First-principles data

formula & case & theory & remark & result \\
\hline
the reaction Ru(EtCp)2* → Ru(EtCp)* + (EtCp)* on Ru(0001) precovered with 7.5 O per nm² & 1.59 nm² cell & harmonic transition-state theory on RPBE//rev-vdW-DF2 & DFT didn't follow the whole path; may be too fast, as any rise to the separated fragments isn't counted; the reactant is unbound in this method, so this means little & log10 of the forward rate constant in s⁻¹ (200 °C) -5.2; log10 of the forward rate constant in s⁻¹ (300 °C) -2.0; log10 of the forward rate constant in s⁻¹ (400 °C) 0.3 \\
H2O* + Cl* → HCl* + OH* on Mo(110) & - & harmonic transition-state theory on r²SCAN+rVV10//rev-vdW-DF2 & the same calculation in rev-vdW-DF2 missed its lab check on barriers; the saddle is mainly another motion than the bond's breaking & log10 of the forward rate constant in s⁻¹ (200 °C, per site at unit coverages) -1.7; log10 of the forward rate constant in s⁻¹ (300 °C, per site at unit coverages) 0.7; log10 of the forward rate constant in s⁻¹ (400 °C, per site at unit coverages) 2.5; log10 of the backward rate constant in s⁻¹ (300 °C, per site at unit coverages) 9.2 \\